1. diamond cubic silicon (No. 227), N interstitial, charge 0, spin 1/2, about Cs symmetry, nucleus: Si with 1 N at 1.77 Å and 3 Si at 2.33 to 2.46 Å, 3.01 Å from the atom with the most spin: DD-PBE0 on HSE06 geometries (remark: the isotropic part lacks core polarization) isotropic ²⁹Si hyperfine coupling a -57.4 MHz, axial ²⁹Si hyperfine coupling b (A∥ = a + 2b) -1.41 MHz